compound  space group  theory  G-modulus [GPa]  elastic modulus (E) [GPa]  Poisson's ratio  crystallographic density D<sub>x</sub> [g cm⁻³]  bulk modulus of elasticity [GPa]  universal anisotropy
orthorhombic BaIn<sub>3</sub>Ir<sub>2</sub>  Cmcm, orthorhombic  DFT-r2SCAN  21.8  60.0  0.38  10.2  71.7  14